First-principles data

Sn2SeS3, sheet; DFT-LDA; conduction band minimum below the vacuum level 5.46 eV